Computed values

Q: What does PBEsol give for ordered Ge$_{0.6875}$Sn$_{0.3125}$ (P3m1)?
A: The volume is 26 Å³ per atom.

Task: estimate the HISS result for Ni$_2$RhZn$_3$ (P4/mmm).
Answer: calculated band gap 0.0 eV

Q: What does PBEsol give for GaI$_5$Na$_4$ (I4/m)?
A: The volume is 33 Å³ per atom.

Q: What does PBEsol give for NaTbO2 (I41/amd) (+1% biaxial strain in the (001) plane)?
A: The unit-cell edge length a is 4.649 angstrom, the c is 10.15 angstrom, the mass density is 6.475 g/cc, the nearest-neighbor distance averaged over all atoms is 2.289 angstrom, the minimum first-shell distance around Na is 2.340 angstrom and the longest Na bond length in the first coordination shell is 2.340 angstrom.
Measurements on unstrained NaTbO2 (α-LiFeO2 type, I41/amd) find a = 4.631, c = 10.374 Å.